| compound | case | functional | remark | result |
|---|---|---|---|---|
| α-cristobalite SiO2(101) at a surface fluorine density of 4.9 nm⁻² | ligand transfer F* + Hhfac → hfac* + HF, which hands hfac to a top Si atom (originally bonded to 3 O and 1 F), 1.63 nm² cell | r2SCAN+rVV10 | this method missed its lab check on barriers | activation energy from the adsorbed state 1.27 eV; ETS relative to the separated reactants 0.72 eV; reverse barrier height referenced to the adsorbed products 0.09 eV; overall activation barrier including product desorption (maximum energy increase from any state to a subsequent one) 1.39 eV |
| bare TiN(100) | reaction Et2S → C2H5S* + C2H5* (Et2S = diethyl sulfide), 1.16 nm² cell | optB88-vdW//r2SCAN+rVV10 | r2SCAN+rVV10 missed its lab check on barriers | activation barrier from the adsorbed state 1.10 eV; apparent activation energy relative to the separated reactants 0.04 eV |
| clean (2×4)-reconstructed (001) surface of InP with mixed dimers | reaction PH2C(CH3)3(g) → PHC(CH3)3* + H* (dissociative adsorption; PHC(CH3)3 goes to the In atom and H to the P atom) at the two atoms of one dimer (bare In and bare P), 2.77 nm² cell | rev-vdW-DF2//r2SCAN+rVV10 | r2SCAN+rVV10 missed its lab check on barriers | activation energy from the adsorbed state 1.09 eV; TS energy vs. separated reactants 0.23 eV; backward reaction barrier 0.95 eV |
| H-terminated Si(110) | reaction GaCH3(g) + H* → GaH(CH3)* (insertion in a surface bond) at a surface Si atom, 1.25 nm² cell | HSE06-D3(BJ)//r2SCAN+rVV10 with a ωB97M-V cluster correction | not checked against measurements | activation energy from the adsorbed state 0.82 eV; energy of the transition state with respect to the infinitely separated reactants 0.42 eV; ΔE‡_rev 1.58 eV; overall reaction barrier, taken as the largest uphill energy difference from any earlier to any later state 0.82 eV |
| bare (-111) surface of monoclinic ZrO2 | etch step CH3F(g) → CH3 (on 1 O) + F (on 1 Zr) (CH3F breaking its C-F bond), 1.33 nm² cell | HSE06-D3(BJ)//r2SCAN+rVV10 | not checked against measurements | activation energy from the adsorbed state 1.67 eV; ETS relative to the separated reactants 1.00 eV; backward reaction barrier 2.93 eV |
| OH-terminated amorphous Al2O3 (7.2 OH nm⁻²) | reaction tBuCOOH → O2CtBu* + H* (by O-H scission; tBuCOOH = pivalic acid), 1.11 nm² cell | HSE06-D3(BJ)//r2SCAN+rVV10 | r2SCAN+rVV10 missed its lab check on barriers; includes a surface proton's move; one patch of a glass that a learned potential made; the slab has a lower form | activation barrier from the adsorbed state 0.40 eV |
| bilayer-stepped 4H-SiC(0001):H surface | reaction SiH3(g) + H* → SiH4(g) (abstraction by a radical) at a surface C atom at a step's edge, 2.62 nm² cell | HSE06-D3(BJ)//r2SCAN+rVV10 | r2SCAN+rVV10 missed its lab check on barriers; a barrierless path may exist | activation energy from the adsorbed state 0.69 eV; TS energy vs. separated reactants 0.35 eV; Eb,rev referenced to the adsorbed products 0.16 eV; effective energy barrier including the desorption step (largest climb from any state to any later state) 0.84 eV |
| fluorinated bixbyite In2O3(111), with 3.4 F per nm² | ligand transfer F* + SiHCl(CH3)2 → H* + SiFCl(CH3)2, which hands H to a top In atom (originally bonded to 3 O and 3 F), 1.78 nm² cell | rev-vdW-DF2//r2SCAN+rVV10 | r2SCAN+rVV10 missed its lab check on barriers | activation energy from the adsorbed state 0.89 eV; ETS relative to the separated reactants 0.51 eV; reverse barrier height referenced to the adsorbed products 0.93 eV; overall activation barrier including product desorption (maximum energy increase from any state to a subsequent one) 0.89 eV |